formula, system, functional, remark, result
bare TiN(100) surface, "Mo(CO)6 adsorbed on a full inhibitor layer of trimethoxy(propyl)silane (bound by Si(nPr)(OMe)3 → SiC5H13O2* + CH3O*; 1.7 per nm²), 1.78 nm² cell", rev-vdW-DF2//r2SCAN+rVV10, not checked against measurements, molecular adsorption energy (negative if bound) -0.40 eV
"W (110), bare", "reaction [C4H9S]* + SiH2(NEt2)2 → NEt2* + [C4H9S]SiH2(NEt2) (SiH2(NEt2)2 = bis(diethylamino)silane) at a full inhibitor layer of butanethiol (bound by BuSH → C4H9S* + ½ H2; 6.1 per nm²), 1.48 nm² cell, gas at 10 Pa", transition-state theory on optB88-vdW//r2SCAN+rVV10, "not checked against measurements; from a constrained structure, not a true saddle; with estimated vibrations", base-10 logarithm of the unimolecular rate constant from the adsorbed state in s⁻¹ at 250 °C -81.0
bare amorphous HfO2, "(1-ethyl-1,4-cyclohexadiene)(ethylbenzene)ruthenium adsorbed, 1.19 nm² cell", r2SCAN+rVV10, one patch of a glass that a learned potential made, molecular adsorption energy (negative if bound) -1.74 eV
a-SiO2 (4.1 OH/nm²), "reaction O-H* + HfCl4 → O-HfCl3* + HCl at a full inhibitor layer of octylphosphonic acid (bound by OctPO3H2 + OH* → PC8H18O3* + H2O; 4.1 per nm²), less one molecule per cell,, 1.45 nm² cell", r2SCAN+rVV10, not checked against measurements; one patch of a glass that a learned potential made; the reference layer relaxed to a lower form; the slab has a lower form; the top may be a constrained point on the way into the layer, "ΔE‡ relative to the separated reactants -0.34 eV; inhibitor-induced shift in transition-state energy (inhibited minus uninhibited surface, each at its best site) 0.39 eV"
"Ru (0001), bare", "bis(cyclopentadienyl)cobalt adsorbed on a full inhibitor layer of bis(dimethylamino)dimethylsilane (bound by SiMe2(NMe2)2 → SiC6H17N2* + ½ H2; 1.9 per nm²), 1.57 nm² cell", rev-vdW-DF2//r2SCAN+rVV10, not checked against measurements, molecular adsorption energy (negative if bound) -0.64 eV
a-Si3N4 slab terminated by NH2 (4.3 nm⁻²) and NH (4.3 nm⁻²), "reaction N-H* + Ru(tmm)(CO)3 → N-Ru(CO)3(tmm·H)* (Ru(tmm)(CO)3 = tricarbonyl(trimethylenemethane)ruthenium) at a full inhibitor layer of pinacolborane (bound by HBpin + H* → BC6H12O2* + H2; 1.7 per nm²), less one molecule per cell,, 1.16 nm² cell, gas at 10 Pa", transition-state theory on HSE06-D3(BJ)//r2SCAN+rVV10, "not checked against measurements; its edge-sharing tetrahedra may be unusually reactive; one patch of a glass that a learned potential made; the product can fall back, so it assumes a further step that takes 1 s; the slab has a lower form; with estimated vibrations", "lg(r_net / s⁻¹) per site, competing pathways excluded, T = 150 °C -12.0; lg(r_net / s⁻¹) per site, competing pathways excluded, T = 250 °C -12.3; lg(r_net / s⁻¹) per site, competing pathways excluded, T = 350 °C -12.5"
"Mo (110), bare", "MoCl5 adsorbed on a full inhibitor layer of FC6H4NH2 (bound by FC6H4NH2 → C6H5NF* + ½ H2; 2.6 per nm²), less one molecule per cell,, 1.54 nm² cell", r2SCAN+rVV10, not checked against measurements; its electronic state is in doubt, molecular adsorption energy (negative if bound) -5.32 eV
"Cu (111), bare", "reaction Si(OH)(OtBu)3 → C12H27O4Si* + H* (by C-H scission; Si(OH)(OtBu)3 = tris(tert-butoxy)(hydroxy)silane), 1.48 nm² cell, gas at 10 Pa", transition-state theory on r2SCAN+rVV10, this method missed its lab check on sticking probabilities; assumes that the H is carried off; with estimated vibrations, "lg(r_net / s⁻¹) per site, competing pathways excluded, T = 150 °C -2.3; lg(r_net / s⁻¹) per site, competing pathways excluded, T = 250 °C -1.6; lg(r_net / s⁻¹) per site, competing pathways excluded, T = 350 °C -1.5; lg(r_net / s⁻¹) per site, competing pathways excluded, T = 450 °C -1.5"
"amorphous MoO3, OH coverage 4.1 nm⁻² (native MoOx model)", "reaction O-[C6H11]* + Ru(EtCp)2 → O-Ru(EtCp)* + [C6H11]EtCp (Ru(EtCp)2 = bis(ethylcyclopentadienyl)ruthenium) at a full inhibitor layer of 3-hexyne (bound by hexyne + H* → C6H11*; 2.7 per nm²), less one molecule per cell,, 1.46 nm² cell", HSE06-D3(BJ)//r2SCAN+rVV10, not checked against measurements; one patch of a glass that a learned potential made, "ΔE‡ relative to the separated reactants 3.47 eV; activation barrier from the adsorbed state 4.32 eV; reaction energy before product desorption, relative to the separated reactants 1.67 eV; overall reaction energy, separated reactants to separated products 1.26 eV"